| crystal | space group | system | method | remark | result |
|---|---|---|---|---|---|
| C5NbSi2Ti2 | P3m1 | neutral carbon-on-silicon antisite (CSi) (site 1 of 2), 30-atom cell, from the pure elements | vdW-DF2 | doubtful: it includes the strain energy of another functional's geometry | E_form 3.05 eV |
| Cr3W | P4/mmm | neutral chromium monovacancy (VCr) (next to 8 Cr), 32-atom cell, W-rich | r2SCAN+rVV10 | doubtful: it includes the strain energy of another functional's geometry | E_form 3.68 eV |
| HfZr4C4N | I4/mmm | (110) surface, 7.0 Å film | HSE06 | - | average DOS within approximately ±0.2 eV of the Fermi level 0.151 states/eV per atom |
| I5K3Na2 | Immm | tellurium dopant on an iodine site (TeI) (next to 4 K and 2 Na), 1 in 15 | r2SCAN+D3(BJ)-ATM | doubtful: it includes the strain energy of another functional's geometry | substitution energy 2.72 eV |
| V4SeS7 | P3m1 | - | MACE-MPA-0 (machine-learned potential) | doubtful: it includes the strain energy of another functional's geometry | mixing energy relative to VSe2 and VS2 in the P-3m1 structure -1.523 meV atom⁻¹ |
| AsAuTe | P21/c | - | PBEsol | - | minimum atomic pair distance r_min 2.528 Å |
| Hg5ZnS6 | P3m1 | neutral S vacancy (site 6 of 6), 36-atom cell | r2SCANh+SOC | - | calculated widest gap in the density of states around E_F 1.070 eV; calculated gap between the highest occupied and lowest unoccupied levels 1.070 eV |
| Fe2Gd | Fd-3m | aluminum dopant on an iron site (AlFe), 1 in 16 | r²SCAN | - | average DOS within approximately ±0.4 eV of the Fermi level 0.975 states/eV per atom; DOS spin polarization near E_F -46.98 %; largest on-site spin moment 6.611 Bohr magnetons |